Simulation summary

Crystal; Symmetry; Method; Result
γ′-Cu₃Al; -; r2SCAN; "optical reflectivity at a wavelength of 555 nm 70 %; polarization-dependent reflectance difference (555 nm) 23 points"
Ag5 B3(100) surface; I4/mcm, no. 140; r2SCAN; specific surface energy 0.48 J/m^2